Computed values

crystal; case; functional; remark; result
AgCuS(001) contacted by Ru(0001); -; r2SCAN+rVV10 with HSE06 band edges; this method failed a lab check: a barrier's change between two metals on one substrate; "n-type SBH 0.74 eV; p-type SBH 0.39 eV"
6H-SiC(0001)/Zr3In interface; -; r2SCAN with HSE06 band edges; this method failed its lab check; "n-type SBH 0.68 eV; p-type SBH 2.23 eV"
TaB on GaN(10-10); -; r2SCAN with HSE06 band edges; this method failed its lab check; "n-type SBH 0.97 eV; p-type SBH 2.18 eV"
MgTe(10-10) contacted by ZrN(100); -; r2SCAN+rVV10 with HSE06 band edges; this method failed a lab check: a barrier's change between two metals on one substrate; "n-type SBH 0.84 eV; p-type SBH 2.28 eV"
KMgH3(110) contacted by MnIr(110); -; r2SCAN+rVV10 with HSE06 band edges; this method failed a lab check: a barrier's change between two metals on one substrate; "n-type SBH 0.94 eV; p-type SBH 2.68 eV"
CdZnTe2(110)/AuPb3 interface; -; r2SCAN with HSE06 band edges; this method failed its lab check; "n-type SBH 0.72 eV; p-type SBH 0.76 eV"
Ge(111) contacted by Ti3SiC2(0001); -; r2SCAN+rVV10 with HSE06 band edges; this method failed a lab check: a barrier's change between two metals on one substrate; "n-type SBH 0.70 eV; p-type SBH -0.03 eV"
V2H on ZnO(0001); -; r2SCAN with HSE06 band edges; this method failed its lab check; "n-type SBH 0.09 eV; p-type SBH 2.41 eV"
AlGaSb2(110)/Ta3B4 interface; -; r2SCAN with HSE06 band edges; this method failed its lab check; "n-type SBH 0.26 eV; p-type SBH 0.58 eV"
AlGaN2(0001)/TaCr2 interface; -; r2SCAN with HSE06 band edges; this method failed its lab check; "n-type SBH 1.48 eV; p-type SBH 2.70 eV"
diamond(100)/CaAu5 interface; -; r2SCAN with HSE06 band edges; this method failed its lab check; "n-type SBH 3.99 eV; p-type SBH 1.31 eV"
Ag(111) on MgSiN2(100) (β-NaFeO2 structure); -; r2SCAN+rVV10 with HSE06 band edges; -; n-type SBH 3.47 eV
Cu(100)–single-layer InSe interface; -; r2SCAN+rVV10 with HSE06 band edges; this method failed a lab check: a barrier's change between two contacts, against spectra; "n-type SBH 0.249 eV; p-type SBH 2.163 eV"
ZnSe(111)A contacted by Ta3AlC2(0001); -; r2SCAN+rVV10 with HSE06 band edges; this method failed a lab check: a barrier's change between two metals on one substrate; "n-type SBH 0.40 eV; p-type SBH 1.94 eV"
Mo in place of Co at the interface of CoSi2(001) on Si(001), sevenfold; 1.69×10¹⁴ per cm²; HSE06 hybrid DFT; "another sort of site lies lower; a lone dopant may differ; an idealized interface; the same calculation in r2SCAN failed its lab check"; "n-type Schottky barrier height 0.57 eV; Schottky barrier height for holes 0.58 eV"
Re2P on β-Ga2O3(010); -; r2SCAN with HSE06 band edges; this method failed its lab check; "n-type SBH 0.45 eV; p-type SBH 3.73 eV"
NbTbO4 in contact with GaN; -; r2SCAN with hybrid band edges; "a learned potential made the glass; this method failed a lab check: barrier for electrons; 4f levels left out"; conduction band offset (CBO, barrier for electrons) 0.913 eV
hexagonal BN(0001) contacted by MgB2(10-11); -; r2SCAN+rVV10 with HSE06 band edges; this method failed a lab check: a barrier's change between two metals on one substrate; "n-type SBH 1.94 eV; p-type SBH 3.58 eV"
Ca2GeO4(100) contacted by Co2Si(100); -; r2SCAN+rVV10 with HSE06 band edges; this method failed a lab check: a barrier's change between two metals on one substrate; "n-type SBH 1.57 eV; p-type SBH 3.89 eV"
P4/mmm FePt(101) on C2/c Lu2SiO5(11-1); -; r2SCAN+rVV10 with HSE06 band edges; this method failed a lab check: a barrier's change between two metals on one substrate; "n-type SBH 2.81 eV; p-type SBH 3.70 eV"
Si(110)/TaSi2 interface, with segregated B; -; r2SCAN with HSE06 band edges; this method failed its lab check; "n-type SBH 0.42 eV; p-type SBH 0.70 eV"
AgCl(111) contacted by PrH2(111); -; r2SCAN+rVV10 with HSE06 band edges; "this method failed a lab check: a barrier's change between two metals on one substrate; 4f levels left out"; "n-type SBH -0.15 eV; p-type SBH 2.51 eV"
Cu(001)/LiTaO3(10−10); -; r2SCAN+rVV10 with HSE06 band edges; -; n-type SBH 1.36 eV
AlInAs2(100) [zincblende (110)] contacted by ScSi(010); -; r2SCAN+rVV10 with HSE06 band edges; this method failed a lab check: a barrier's change between two metals on one substrate; "n-type SBH 0.56 eV; p-type SBH 0.84 eV"
CaH2(100) contacted by V3Ge(110); -; r2SCAN+rVV10 with HSE06 band edges; this method failed a lab check: a barrier's change between two metals on one substrate; "n-type SBH 0.93 eV; p-type SBH 3.20 eV"
GdScO3(110) contacted by AuSn(0001); -; r2SCAN+rVV10 with HSE06 band edges; "this method failed a lab check: a barrier's change between two metals on one substrate; 4f levels left out"; "n-type SBH 3.24 eV; p-type SBH 3.04 eV"
GaN(10-10)/ScCu interface; -; r2SCAN with HSE06 band edges; this method failed its lab check; "n-type SBH 0.82 eV; p-type SBH 2.33 eV"
P6222 NbGe2(10-10) on P21/c La2SiO5(100); -; r2SCAN+rVV10 with HSE06 band edges; this method failed a lab check: a barrier's change between two metals on one substrate; "n-type SBH 2.18 eV; p-type SBH 4.06 eV"
amorphous Al0.8Hf0.2O1.6 on monolayer WS2; -; r2SCAN with hybrid band edges; "a learned potential made the glass; this method failed its lab check"; "conduction band offset (CBO, barrier for electrons) 1.955 eV; valence band offset (VBO, barrier for holes) 3.032 eV"
indium substituting for silicon at the Al(001)/Si(001) interface; 1.69×10¹⁴ cm⁻²; r2SCAN meta-GGA; "another sort of site lies lower; a lone dopant may differ; an idealized interface; this method failed its lab check"; "n-type Schottky barrier height 0.61 eV; Schottky barrier height for holes 0.17 eV"
amorphous GaScO3 on monolayer WSe2; -; r2SCAN with hybrid band edges; "a learned potential made the glass; this method failed its lab check"; "conduction band offset (CBO, barrier for electrons) 1.047 eV; valence band offset (VBO, barrier for holes) 2.621 eV"
GaP(100)/Pt2Ge interface; -; r2SCAN with HSE06 band edges; "this method failed a lab check: a barrier's change between two contacts on one III–V crystal; this method failed a lab check: a barrier's change between two nitrides or other such compounds on Si or Ge"; "n-type SBH 1.44 eV; p-type SBH 0.80 eV"